At the r2SCAN level, La2YGe6 (Pmm2, orthorhombic) shows a ΔH_f of -0.67 eV atom⁻¹.
At the r2SCAN+rVV10 level, MgPtBr6 (Pnn2, orthorhombic) shows a ΔH_f of -0.84 eV atom⁻¹.
At the PBE level, Be2NBr (Pna21, orthorhombic) shows a ΔH_f of -0.81 eV atom⁻¹.
At the r2SCAN+D4 level, orthorhombic GeS (Pnma) shows a ΔH_f of -0.28 eV atom⁻¹. When it is measured, the formation enthalpy is -69 kJ/mol (orthorhombic).